## gas-phase reaction Ta(NtBu)(OEt)3 → Ta(NtBu)(OEt)2 + OEt
CCSD(T)//PBE0-D3(BJ) results
remark: not checked against measurements
bond dissociation enthalpy at 298 K: 480.5 kJ/mol

## 4H-SiC(0001) surface with one OH on every topmost Si atom, after substitution of F for 6.1 OH per nm², simulation cell with a 0.98 nm² cross-section parallel to the surface
r²SCAN+rVV10 results
remark: on the hexagonally stacked one of this polytype's two terraces; the starting surface has a lower form; this method missed its lab check on level shifts
highest occupied level of the slab's upper half (relative to vacuum): -6.88 eV
lowest unoccupied level of the slab's upper half (relative to vacuum): -3.88 eV

## the reaction SiCl3* → SiCl2* + Cl* on Ni/Si-terminated NiSi(111)
harmonic transition-state theory on RPBE//rev-vdW-DF2 results
log10 of the forward rate constant in s⁻¹ (200 °C): 9.5
log10 of the forward rate constant in s⁻¹ (300 °C): 10.1
log10 of the forward rate constant in s⁻¹ (400 °C): 10.5
log10 of the backward rate constant in s⁻¹ (300 °C, per site at unit coverages): 4.8

## α-cristobalite SiO2 (101) with a trimethylsiloxy grafting density of 2.4 nm⁻² and a surface OH density of 2.4 nm⁻², F atom (in C4F6; bonded to C; F-C 1.31 Å; one of 3 alike) of reacted hexafluorobutadiene (turned into C5H3F6 (with CH3 from the slab, on Si)), surface coverage 0.61 nm⁻²
HSE06 ΔSCF on r²SCAN+rVV10 geometries results
remark: its lab check passed, but had no case like this; one of several forms of this termination; other products may be lower
core-level F 1s binding energy (from the vacuum level of the adsorbate-free surface, calibrated to one measured line): 693.10 eV

## chlorinated monoclinic HfO2(-111), with 9.2 Cl per nm², reaction Hf(Me2amd)* + Cl* + H(Me2amd)(g) → Hf(Me2amd)2* + HCl(g) (Me2amd = N,N'-dimethylacetamidinate) at a top Hf atom (originally bonded to 4 O and 3 Cl), 1.31 nm² cell
HSE06-D3(BJ)//r²SCAN+rVV10 results
remark: not checked against measurements; includes the strain of a crowded layer; may include a rearrangement of the surface
reaction energy of the ligand's uptake: 0.31 eV

## non-crystalline InGaZnO4, O atom (bonded to 1 In and 3 Zn; to 1 In and 2 Zn without the defect; 2.75 Å from the defect) at interstitial H (charge -1; as H on metal; nearest metals Zn at 1.6 Å, In at 1.9 Å, Zn at 2.6 Å, Ga at 3.0 Å and In at 3.3 Å)
HSE06 on r²SCAN geometries results
remark: such values missed their lab check; a learned potential made the glass; usually not the lowest form at this charge
quadrupole coupling C_Q of ¹⁷O: 2.77 MHz

## NiAs-type CuSn
r²SCAN + Boltzmann transport results
remark: this method missed its lab check
electron mean free path at 295 K, as ρλ over the phonon-limited resistivity (along a): 16.3 nm
electron mean free path at 295 K, as ρλ over the phonon-limited resistivity (along c): 14.4 nm
current-weighted electron mean free path at 295 K (along a): 16.8 nm
current-weighted electron mean free path at 295 K (along c): 15.9 nm

## surface-bound HN(CH3)2 on silicon-terminated tetragonal MoSi2(112)
r²SCAN+rVV10//rev-vdW-DF2 results
remark: the same calculation in rev-vdW-DF2 missed its lab check on binding energies
harmonic free energy of adsorption at 10 Pa (200 °C): -0.26 eV
harmonic free energy of adsorption at 10 Pa (300 °C): -0.01 eV
harmonic free energy of adsorption at 10 Pa (400 °C): 0.24 eV

## one added water molecule (whole or as two hydroxyls) in amorphous In2O3, at a site beside a void where it rests at charge 0 as two hydroxyls, with O bonded to In at 2.14 Å, In at 2.20 Å, and O bonded to In at 2.15 Å, In at 2.22 Å, In at 2.23 Å, Fermi level at the conduction band minimum, against water vapour
DD-PBE0 results
remark: a learned potential made the glass; not checked against measurements, and a related check on crystals missed; without dispersion; one site in one model
formation energy (charge 0): -1.20 eV

## Ge-substituted rutile TiO2 (3 Ge_Ti per 8-f.u. cell), one quasi-random cell, stress-free, space group C2/m, the ideal rutile cell's axes a ≤ b
r²SCAN+rVV10 results
remark: this method missed its lab check; undoped rutile TiO2 comes out much too soft
soft-mode frequency along a: 96 cm-1
soft-mode frequency along b: 96 cm-1
soft-mode frequency along c: 223 cm-1
soft-mode share of the ionic permittivity along a: 0.10
soft-mode share of the ionic permittivity along b: 0.10
soft-mode share of the ionic permittivity along c: 0.17

## Si(OEt)4 adsorbed on a free monolayer of h-BN, molecular adsorption, coverage 0.74 nm⁻²
HSE06-D3//r²SCAN+rVV10 results
remark: not checked against measurements
adsorption energy (negative if bound): -0.74 eV

## Cl on O's site in amorphous In-Zn oxide (In:Zn = 1:5), at an O site originally bonded to Zn at 1.94 Å, Zn at 1.94 Å, Zn at 2.03 Å, Zn at 2.14 Å
HISS results
remark: a learned potential made the glass; not checked against measurements; one site in one model; includes a lasting rearrangement of the glass
transition level below conduction band (+1/-1): -0.95 eV